Simulation summary

Task: estimate the r2SCAN+rVV10 result for MgAl2S4 (magnesium thioaluminate) (#166).
Answer: ρ 2.39 g/cm^3, decomposition energy (negative if stable) 38 meV per atom and atomisation energy per atom 4.46 eV atom⁻¹

Q: What does r2SCAN meta-GGA give for Hg2Fe3Th (#191)?
A: The ρ is 11.72 g/cm^3, the decomposition energy (negative if stable) is 387 meV per atom, the atomisation energy per atom is 3.27 eV atom⁻¹ and the total density of states (TDOS) at E_F is 0.61 per eV per atom.

Task: estimate the r2SCAN meta-GGA result for ilmenite-type cadmium metastannate.
Answer: ρ 7.13 g/cm^3, decomposition energy (negative if stable) 1 meV per atom and atomisation energy per atom 4.21 eV atom⁻¹
In experiments on CdSnO3 (perovskite type, Pnma), the density is 7.615 g/cm³ (X-ray cell volume).

Q: What does r2SCAN+rVV10 give for NiAs-type rhodium monotelluride?
A: The ρ is 9.70 g/cm^3, the decomposition energy (negative if stable) is 51 meV per atom, the atomisation energy per atom is 4.52 eV atom⁻¹ and the total density of states (TDOS) at E_F is 0.57 per eV per atom.